Re7CN2 (P63/mmc)
functional: r²SCAN
E_surf for the lowest-energy termination of the most easily formed face in the N-rich limit: 1.33 J/m^2
electron work function for the energetically most favorable surface orientation and termination in the nitrogen-rich limit: 6.75 eV

Ti30Nb6WN39 (P-31m), rich: N
functional: r²SCAN
E_surf for the lowest-energy termination of the most easily formed face in the N-rich limit: 1.98 J/m^2